LDA gives Bi1 Ge1 Sb1 Te4 in #160 a formation enthalpy of -0.12 eV/atom.
GGA-PBE predicts that NiPdSi$_{2}$ in P2$_{1}$ (remark: doubtful: it includes the strain energy of another functional's geometry) has a formation enthalpy of -0.32 eV/atom.
PET-OMat-S (machine-learned potential) predicts that Na2H2AsCl in Pm has a formation enthalpy of -0.63 eV/atom.
GGA-PBEsol predicts that La$_{2}$CdSnO$_{6}$ in P4/mmm has a formation enthalpy of -2.17 eV/atom.
GGA-PBE predicts that BaSrTi$_{2}$O$_{6}$ in Pmm2 has a formation enthalpy of -3.15 eV/atom.
GGA-PBE gives KNaMnSb in P2$_{1}$/m a formation enthalpy of -0.06 eV/atom.
vdW-DF-cx gives TiPN$_{3}$ in Amm2 a formation enthalpy of -1.05 eV/atom.
PBE+D3(BJ) gives AlB$_{3}$As$_{4}$ in Imm2 a formation enthalpy of 0.56 eV/atom.
LDA predicts that hexagonal Ni$_{2}$Si (remark: doubtful: it includes the strain energy of another functional's geometry) has a formation enthalpy of -0.59 eV/atom. In experiments on Ni2Si (Pnma), the formation enthalpy is -33.5 kcal/mol (298 K, listed as formation energy).
GGA-PBE gives CdMn3Te4 in P-3m1 (remark: not the ground state) a formation enthalpy of -0.11 eV/atom.
MS2 predicts that cubic K$_{3}$Bi in Fm$\bar{3}$m (remark: doubtful: it includes the strain energy of another functional's geometry) has a formation enthalpy of -0.35 eV/atom. In the lab, K3Bi (P63/mmc) shows a formation enthalpy of -226.4 kJ/mol, or -0.5866 eV/atom.
vdW-DF-cx gives BiIn2GaO6 in R3 (remark: doubtful: it includes the strain energy of another functional's geometry) a formation enthalpy of -1.70 eV/atom.